Computed values

beta-Ga2O3 in C2/m, N on O's site next to Ti on Ga's site, charge 0, on the O site with 3 Ga at 1.84 to 1.94 Å and the Ga site with 6 O at 1.94 to 2.07 Å by r²SCAN (remark: such values missed their lab check, which had only other elements) -> Ga 2p ΔBE (initial state, defective minus perfect crystal, 2-atom average at 2.5 Å from the defect center) -0.19 eV, initial-state shift in Ga 2p core-electron binding energy (ΔCEBE) from its perfect-crystal value, for a single atom 3.2 Å from the defect center 0.13 eV, Ga 2p ΔBE (initial state, defective minus perfect crystal, 2-atom average at 3.3 Å from the defect center) 0.15 eV
zinc blende GaAs, nearest-neighbor Te_As–B_Ga pair, q = +1 by r²SCAN (remark: such values missed their lab check, which had only other elements; one k-point can split like atoms by about 0.3 eV) -> Ga 2p ΔBE (initial state, defective minus perfect crystal, 3-atom average at 3.4 Å from the defect center) 0.48 eV, Ga 2p ΔBE (initial state, defective minus perfect crystal, 6-atom average at 4.1 Å from the defect center) 0.30 eV, Ga 2p ΔBE (initial state, defective minus perfect crystal, 3-atom average at 4.8 Å from the defect center) 0.20 eV
wurtzite GaN, nearest-neighbor Sc_Ga–O_N pair, q = +1 by r²SCAN (remark: such values missed their lab check, which had only other elements) -> Ga 2p ΔBE (initial state, defective minus perfect crystal, 3-atom average at 2.5 Å from the defect center) 0.85 eV